## orthorhombic cobalt monophosphide
SevenNet-l3i5 (machine-learned potential) results
E_f: -0.6 eV/atom
experimental value: formation enthalpy -125.5 kJ/mol (MnP type, from red phosphorus)